Compound	Symmetry	System	Method	Electron effective mass [m_e]
Bi5Pb3SbTe12	-	2D form	DFT-r2SCAN	0.11
Hf4O12SnZr	I222	-	DFT-PBE	0.86
cubic Br3CsPb	Pm-3m	-	DFT-PBE	0.23
B4P3N	P-43m	-	DFT-PBE	0.47